Computed values

HISS run on monoclinic HfO2 (P21/c), Sr on Hf's site next to interstitial H, net spin 0 μB at charge +1 and 1 μB at charge 0 (remark: one charge is never the lowest (negative U); from an extrapolated curve; such values missed their lab check) finished: relaxation energy in charge state +1, from the equilibrium geometry of charge state 0 = 3.07 eV, Huang–Rhys factor for lattice relaxation after the charge-state change 0 → +1, evaluated in charge state +1 = 68